Calculated properties

a Fd-3m LiZn (100) contact on Pmc2_1 AlGaN2 (010) [wurtzite (10-10)] was studied in r2SCAN+rVV10 with HSE06 band edges (remark: this method failed a lab check: a barrier's change between two metals on one substrate), where its Schottky barrier height for electrons equals 2.10 eV and its Schottky barrier height for holes equals 2.29 eV.
a film of W (110) on Zr-terminated orthorhombic perovskite-type CaZrO3 (010) was studied in r2SCAN+rVV10 with HSE06 band edges, where its Schottky barrier height for electrons equals 1.94 eV.